Calculations on CoNiRuTi (F-43m) with PET-OMat-S (machine-learned potential) yield an enthalpy of formation of -0.15 eV atom⁻¹. With PBE+D3(BJ), we obtain for AsClCuP (P3m1) a bulk modulus B0 of 49 GPa. With PBEsol, we obtain for AuInS3 (Cc) (+0.75% biaxial strain in the (001) plane) an a of 5.927 Å, a lattice constant b of 12.72 Å, a unit cell dimension c of 6.406 Å, a density of 5.787 g/cm3, a nearest-neighbor distance averaged over all atoms of 2.398 Å and a smallest first-neighbour distance of sulfur of 2.345 Å. Calculations on AlIn2Ga3N6 (Cm) (+1.5% uniaxial strain along [100]) with PW91 yield a calculated minimum direct energy gap of 0.939 eV. With r2SCAN, we obtain for CuAu-ordered GaInSb2 (P-4m2) (remark: without LO-TO splitting) an ω_max(Γ) of 205 cm⁻¹. Calculations on C2TaW (R-3m) (-1.5% biaxial strain in the (10-10) plane) with PET-MAD-S 1.6 (machine-learned potential) yield a mean atomic volume of 10.5 Å³ per atom. With PBE, we obtain for TaSiC2 (P63mc) a mean atomic volume of 12.5 Å³ per atom. With GFN1-xTB (tight binding), we obtain for ZrTi7N8 (P2/m) (+1.2% uniaxial strain along [001]) a mean atomic volume of 9.3 Å³ per atom.